Simulation summary

| formula | space group | method | result |
|---|---|---|---|
| MnAlO3 | P-1 | r²SCAN+U | nearest neighbours (Al–O) 1.84 Å; nearest neighbours (Mn–O) 1.88 Å |
| LiUSiO5 | C2/c | r²SCAN+U | nearest neighbours (Si–O) 1.63 Å; nearest neighbours (Li–O) 1.92 Å; nearest neighbours (U–O) 2.12 Å |
| ZrCo4Cu | F-43m | DFT-r2SCAN | nearest neighbours (Co–Co) 2.38 Å; nearest neighbours (Co–Cu) 2.79 Å; nearest neighbours (Zr–Co) 2.79 Å |
| TaCrPt6 | P4/mmm | DFT-r2SCAN | nearest neighbours (Pt–Pt) 2.76 Å; nearest neighbours (Ta–Pt) 2.76 Å; nearest neighbours (Cr–Pt) 2.79 Å |
| CuPdGaO4 | Imma | DFT-r2SCAN | nearest neighbours (Cu–O) 1.98 Å; nearest neighbours (Ga–O) 1.99 Å; nearest neighbours (Pd–O) 2.04 Å |
| NOF | P212121 | r²SCAN+rVV10 | nearest neighbours (N–O) 1.11 Å; nearest neighbours (N–F) 1.69 Å |
| YCoSiN | P4/nmm | DFT-r2SCAN | nearest neighbours (Si–N) 1.76 Å; nearest neighbours (Co–Si) 2.20 Å; nearest neighbours (Y–N) 2.30 Å |
| HfW2Fe9 | R-3m | DFT-r2SCAN | nearest neighbours (Fe–Fe) 2.38 Å; nearest neighbours (W–Fe) 2.74 Å; nearest neighbours (Hf–Fe) 2.78 Å |